DFT results

zirconium disilicide in No. 15, Sr_Zr defect, 1 in every 10 substituted
functional: DFT-r2SCAN
density of electronic states g(E) within roughly 0.4 eV on either side of the Fermi level: 0.196 states/eV per atom

Nb2Cr3Si in P63/mmc
functional: DFT-HSE06
heat of formation: 0.12 eV/atom

CaCu7O12 in No. 204, C_i× defect, 40-atom host supercell, chemical potentials taken from the elemental phases
functional: DFT-PBEsol
formation energy E_f: -0.97 eV

Nb2VMo in F-43m
functional: AM05
density of electronic states g(E) within roughly 0.4 eV on either side of the Fermi level: 1.238 states/eV per atom